Calculated properties

1. Ga2O3 in the amorphous state, Ga atom (bonded to 4 O; 2.62 Å from the defect) at interstitial H (charge -1; as a hydroxyl; nearest metals Ga at 2.4 Å, Ga at 2.5 Å, Ga at 2.5 Å, Ga at 2.6 Å and Ga at 2.9 Å): HSE06 on r2SCAN geometries (remark: such values missed their lab check; a learned potential made the glass; metals trap two of the electrons, and in HSE06 such forms are almost never as stable as charge +1) quadrupole coupling C_Q of ⁷¹Ga 22.1 MHz
2. Li2AgIn (F-43m): RPBE (remark: not checked against measurements) electron-phonon coupling constant λ 0.442, transport electron-phonon coupling constant λ_tr 0.426, logarithmic average phonon energy ω_log 10.3 meV
3. the gas-phase protolysis TaBr5 + HCOOH → Ta(HCOO)Br4 + HBr: PW6B95-D3(BJ)//ωB97X-D3(BJ) (remark: the same calculation in ωB97M-V missed its lab check on transition metals' reaction enthalpies) reaction enthalpy at 298 K -16.4 kJ/mol
4. the aqueous cleavage of the Ge-Si bond of GeH2(OH)-SiH3 (a cluster model of SiGe) by HF, 3 further explicit waters, etchant at 1 mol/L, direct path with no adduct: LC-ωPBE-D3(BJ)/SMD//B3LYP-D4 (remark: this method missed its lab check) Gibbs energy of the reactant complex relative to the separated reactants (25 °C) 15.9 kJ/mol, Gibbs energy of the transition state relative to the separated reactants (Ge-F forms, Ge-Si breaks and 4 H transfers, 25 °C) 158.4 kJ/mol, Gibbs energy of the product complex relative to the separated reactants (25 °C) -8.3 kJ/mol
5. a-HfO2 with a surface OH coverage of 6.7 per nm², bis(cyclopentadienyl)dimethylhafnium adsorbed on a full inhibitor layer of aniline (bound by aniline + OH* → C6H6N* + H2O; 4.2 per nm²), 1.19 nm² cell, gas at 10 Pa: transition-state theory on ωB97M-V//r2SCAN+rVV10 (remark: not checked against measurements; one patch of a glass that a learned potential made; with estimated vibrations) log10 of the equilibrium fractional coverage by the intact molecule, ignoring reactions (250 °C) -7.0
6. beta-trisilicon tetranitride, vacancy–H defect pair (Va_N–H_i), charge -3, Cs symmetry, local vibrational mode: the highest of 2, mainly a stretch of Si-H: r2SCAN (remark: the neighbours' giving way would lower it by roughly 1%) anharmonic fundamental wavenumber (along this mode alone) 1705 cm-1, anharmonic first-overtone wavenumber 3352 cm-1, anharmonic fundamental wavenumber (with D in place of H) 1236 cm-1, anharmonic H/D wavenumber ratio 1.380, anharmonic change of the wavenumber (from the harmonic one) -3.6 %
7. α-Al2O3 (R-3c), interstitial Al, charge 0, spin 1/2, about C3 symmetry, nucleus: Al with 3 O at 1.80 Å and 1 Al at 2.24 Å, part of the defect, 2.42 Å from the atom with the most spin: HSE06 (remark: the state is in doubt) quadrupole coupling eQVzz/h of ²⁷Al -24.9 MHz, field-gradient asymmetry η 0.00, net spin on the atom (in its Voronoi cell) 0.306 electrons, net s spin on the atom (in its PAW sphere) 0.043 electrons, net p spin on the atom (in its PAW sphere) 0.104 electrons, net d spin on the atom (in its PAW sphere) 0.028 electrons
8. polar Pca2₁ phase of HfO2 with 18.8 cat.% Lu and compensating vacancies on 4.69% of O sites, stress-free, one quasi-random Hf26Lu6O61 cell: r2SCAN+rVV10 (remark: the polar phase is strongly distorted; a more distorted form of the stress-free polar phase is lower) effective coordination number of Lu 6.8, mean bond length of Lu 2.247 Å, effective coordination number of Hf 6.5, mean bond length of Hf 2.126 Å, effective coordination number of O 3.4, mean bond length of O 2.143 Å
9. a-In-Ga-Zn-O (In:Ga:Zn = 2:1:1) containing an H_i defect, 171-atom sample no. 7, Fermi level at the conduction band minimum, against ½H2: HISS (remark: a learned potential made the glass; not checked against measurements; includes a lasting rearrangement of the glass) formation energy at the most stable site (charge -1, as a hydroxyl beside two trapped electrons) -0.18 eV
10. an isolated pair of neutral Sb and Re atoms, lowest electronic state found, classical scattering by the repulsive part of the potential, by centre-of-mass energy: scalar-relativistic r2SCAN (remark: not checked against measurements) momentum-transfer cross section (at 100 eV) 5.68 Å², momentum-transfer cross section (at 300 eV) 3.68 Å², momentum-transfer cross section (at 1000 eV) 2.11 Å², momentum-transfer cross section (at 3000 eV) 1.19 Å²
11. the gas-phase reaction cyclo[C(CH3)(SiI3)CHCHCHCH] → MeCp + SiI3: rev-vdW-DF2//PBE0-D3(BJ) (remark: not checked against measurements) reaction enthalpy at 298 K 231.1 kJ/mol
12. α-gallium(III) nitride, H–H defect pair (H_i–H_i), charge 0, atom: Ga with 4 N at 1.93 to 1.99 Å, 1.9 Å from the defect: r2SCAN ΔSCF (remark: such values missed their lab check, which had only other elements) core-level Ga 2p binding-energy shift (relative to the perfect crystal) 0.08 eV, initial-state part of the Ga 2p shift (relative to the perfect crystal) 0.09 eV, final-state (screening) part of the Ga 2p shift (relative to the perfect crystal) -0.01 eV
13. single Ag atom on freestanding 1T-HfSe2 monolayer with two Se vacancies at nearest sites on opposite faces, at the transition state for passing through: r2SCAN+rVV10 (remark: the spin state depends on the k-mesh) Hirshfeld moment of Ag 0.01 μB, net spin moment 1 μB
14. the reaction Cu(hfac)(vtms)(g) + 3/2 [AlCl3]2(g) + 7/2 H2(g) → CuAl2(s) + Al(hfac)Cl2(g) + vtms(g) + 7 HCl(g), hfac: hexafluoroacetylacetonate, vtms: vinyltrimethylsilane, SiC5H12: RPBE//rev-vdW-DF2 (remark: this method missed its lab check, putting depositions too far uphill) electronic reaction energy 5.84 eV, reaction free energy with each gas at 1 bar (200 °C) 3.54 eV, reaction free energy with each gas at 1 bar (300 °C) 3.07 eV, reaction free energy with each gas at 1 bar (400 °C) 2.61 eV
15. bare Ru(0001), reaction HfCl4 → HfCl3* + Cl* at a full inhibitor layer of diethyl sulfide (bound by Et2S → C2H5S* + C2H5*; 2.5 per nm²), 1.57 nm² cell: r2SCAN+rVV10 (remark: the inhibitors move aside, over an unknown barrier) reacting Hf-Cl distance at the transition state 3.38 Å, reacting Hf-Ru distance at the transition state 2.70 Å, reacting Cl-Ru distance at the transition state 2.70 Å
16. MoO2Cl2 adsorbed on monolayer MoS2 (freestanding), coverage 0.72 per nm², intact: r2SCAN+rVV10 shortest nonbonded distance from adsorbate Mo to surface S 3.67 Å, largest change in Mo-O bond length on adsorption 0.004 Å, largest change in Mo-Cl bond length on adsorption 0.002 Å
17. transition state of the gas-phase reaction Al(CH3CH(CH3)O)(CH3)2 + Si(OCH3)(OSiH3)3 → Al(OSi(OSiH3)3)(CH3CH(CH3)O)(CH3) + C2H6, singlet path; second reactant: a molecular model of a methoxy group; surface modeled: silica: ωB97X-D3(BJ) C-C distance (forming bond) 2.42 Å, C-C Mayer bond order (forming bond) 0.37
18. one H substituting for O in amorphous In-Sn-Zn oxide (In:Sn:Zn = 3:1:2), charge -1, with H bonded to In at 1.95 Å, In at 1.99 Å, and 2.65 Å from the nearest O: r2SCAN (remark: a learned potential made the glass; this method's wavenumbers just missed their lab check) highest harmonic wavenumber of H 1262 cm-1, Bader charge of H -0.50 e
19. bare Cu(111) surface, reaction [C2H5O]* + HfCp(NMe2)3 → NMe2* + [C2H5O]Hf(C5H5)(NMe2)2 (HfCp(NMe2)3 = (cyclopentadienyl)tris(dimethylamido)hafnium) at a full inhibitor layer of ethanol (bound by EtOH → C2H5O* + ½ H2; 4.7 per nm²), 1.48 nm² cell: rev-vdW-DF2//r2SCAN+rVV10 (remark: not checked against measurements; the separated products may be too high) reaction energy (from the separated reactants to the separated products) 0.69 eV
20. a free-standing (112) film of 8 cation layers cut from tetragonal (P42/nmc) Hf0.5Zr0.5O2, indexed on a 3.6 × 3.6 × 5.2 Å cell, Hf and Zr in alternate planes, with 1 × (3 O replaced by 2 N) on each face per 37 Å² cell: r2SCAN+rVV10 (remark: the same calculation in HSE06 missed its lab check; it may have no barrier to the lower form; only metastable; the k-mesh can miss a band edge) ionisation energy (from the bulk band edge, face with the higher vacuum level) 6.30 eV, ionisation energy (from the bulk band edge, face with the lower vacuum level) 6.22 eV
21. bare TiN(100), reaction [C4H9S]* + ZrCl4 → Cl* + [C4H9S]ZrCl3 at a full inhibitor layer of butanethiol (bound by BuSH → C4H9S* + ½ H2; 5.6 per nm²), 1.78 nm² cell, gas at 10 Pa: transition-state theory on r2SCAN+rVV10 (remark: not checked against measurements; from a constrained structure, not a true saddle; in the adsorbed product the ligand only bridges to the surface; other bonds change too; the reference layer relaxed to a lower form; the top may be a constrained point on the way into the layer; with estimated vibrations) log10 of the net rate per site in s⁻¹, ignoring competing reactions (150 °C) -29.1, log10 of the net rate per site in s⁻¹, ignoring competing reactions (250 °C) -23.6, log10 of the net rate per site in s⁻¹, ignoring competing reactions (350 °C) -19.8
22. the gas-phase dissociation TeMeBr⁻ → TeBr⁻ + CH3: ωB97M-V//ωB97X-D3(BJ) (remark: not checked against measurements) dissociation energy at 0 K 1.48 eV
23. bare InP(110), etch step *In + *PH2 + HCl(g) → *In-Cl + PH3(g) (HCl turning PH2 into PH3; once the site has reacted with 2 HCl), 1.47 nm² cell: ωB97M-V//r2SCAN+rVV10 (remark: not checked against measurements; a higher saddle may lie on the way; the barrier may be largely the molecule's release from another site; the reference surface relaxed to a lower form) activation barrier (from the adsorbed state) 0.65 eV, transition-state energy (relative to the separated reactants) 0.15 eV, reverse barrier (from the adsorbed products) 0.45 eV
24. rhombohedral lanthanum aluminum oxide (R-3c), N incorporated on the O sublattice (N_O), in its lowest form at each charge: DD-r2SCAN (remark: rough, as the host's stress is far from linear; not checked against measurements) relaxation volume (charge +3, Fermi level at the valence band top) 13.5 Å³, relaxation volume (charge +3, Fermi level at the conduction band bottom) 9.5 Å³, slope of the formation energy with tensile biaxial strain in the (001) plane (charge +3, Fermi level at the valence band top) -336 meV/%, slope of the formation energy with tensile strain under uniaxial stress along [100] (charge +3, Fermi level at the valence band top, minimum over orientations) -141 meV/%, slope of the formation energy with tensile strain under uniaxial stress along [100] (charge +3, Fermi level at the valence band top, maximum over orientations) 1 meV/%